Simulation summary

| Crystal | Space group | System | Theory | Result |
|---|---|---|---|---|
| GaHgCl$_{4}$ | P-1 | +2.4% uniaxial strain along [100] | rev-vdW-DF2 | strain-induced change in total energy 0.523 meV atom⁻¹; uniaxial stress (tension positive) 0.378 GPa |
| Ga8Se5S3 | P3m1 | at 0.5 GPa | GW (G₀W₀@r2SCAN) | theoretical E$_{g}$ 2.2 eV |